First-principles data

formula & symmetry & theory & current spin polarisation P [%] \\
\hline
FrCuNiF6 & Imma & r²SCAN+U & 100 \\
Cs$_{2}$CuMnSe$_{4}$ & No. 70 & r²SCAN+rVV10 & 100 \\
NiCrTeO$_{6}$ & No. 163 & r²SCAN+U & 100 \\
Na$_{2}$CeSnI$_{8}$ & No. 10 & r²SCAN+rVV10 & -21 \\